First-principles data

Si0.5Ge0.5(100)(2×1)-H with all dimer atoms singly H-terminated, reaction Si-H* + Sn(NMe2)4 → Si-Sn(NMe2)3* + HNMe2 (ligand exchange on a hydrogen-ended surface), lateral cell area of 1.22 nm² by r2SCAN+rVV10 (remark: one random arrangement of the alloy) -> interatomic distance of the newly created Sn-Si bond in the reaction product 2.62 angstrom